## individual Cu adatom on a one-atom-thick Ni overlayer lattice-matched to its Cu(100) substrate
PBEsol results
remark: the added element's arrangement is assumed
nearest Ni neighbor distance in the transition-state geometry of the most favorable hop: 2.26 angstrom
vertical distance above the clean surface's outermost atom at the saddle of the minimum-barrier hop: 1.74 angstrom
q_Bader(TS), lowest-barrier hop: 0.07 e
size of the adatom's Hirshfeld spin moment at the activated state of the easiest hop: 0.03 μ_B

## F adatom on Ni(111)
RPBE results
shortest interatomic distance to Ni at the equilibrium adsorption site (lowest in energy): 2.08 angstrom
perpendicular height over the clean surface's highest atom, in the most favorable site: 1.49 angstrom
Bader charge at the most stable site: -0.67 e
absolute Hirshfeld spin moment of the adatom at its most stable site: 0.08 μ_B
E(hcp) − E(fcc): 0.096 eV